Zr2GaBi3 intermetallic (P-4m2) / DFT-LDA / density of states within about 0.2 eV of the Fermi energy: 0.459 states/eV per atom